Simulation summary

When the (010) surface of Li2Au3Sn [C2/m] (8.4 Å film) is calculated with LDA (VWN), the density of states within about 0.2 eV of the Fermi level is 0.257 states/eV per atom.
We ran GGA-PBEsol on a slab cut parallel to the (101) plane of Hf$_{2}$Ge (hafnium germanide) (t ≈ 8 Å, outermost Hf atoms replaced with Li) and found that its density of states within about 0.2 eV of the Fermi level is 0.793 states/eV per atom.
When a (110) slab of Mn-Zn compound MnZn [Pm$\bar{3}$m, #221] (slab thickness = 12.7 Å) is calculated with GGA-PBE (remark: not the ground state), the density of states within about 0.2 eV of the Fermi level is 0.736 states/eV per atom and the largest spin moment on one atom is 3.329 μB.
We ran GGA-PBEsol on CoNi$_{2}$Si$_{6}$ (cobalt nickel silicide) [P$\bar{3}$m1, #164] and found that its density of states within about 0.2 eV of the Fermi level is 0.175 states/eV per atom.
When a (10$\bar{1}$0) slab of La-Ni-Zn compound LaNiZn [P$\bar{6}$2m, #189] (slab thickness = 6.3 Å) is calculated with GGA-PBE, the density of states within about 0.2 eV of the Fermi level is 0.931 states/eV per atom.
When the Li-In-Ga compound Li$_{3}$InGa [R3m, #160] is calculated with AM05, the density of states within about 0.2 eV of the Fermi level is 0.201 states/eV per atom.
We ran PBE+D3(BJ) on an ultrathin sheet of NbMoSe$_{4}$ (niobium molybdenum selenide) [Pmma, #51] (3L) and found that its density of states within about 0.2 eV of the Fermi level is 0.627 states/eV per atom.
We ran r²SCAN on a slab cut parallel to the (010) plane of LaNiC$_{2}$ (lanthanum nickel carbide) (thickness: approx. 9 Å, indexing: ordered cell, substitution: Si for outermost C) and found that its density of states within about 0.2 eV of the Fermi level is 0.370 states/eV per atom, its spin polarisation near the Fermi level is 0.82 % and its largest spin moment on one atom is 0.108 μB.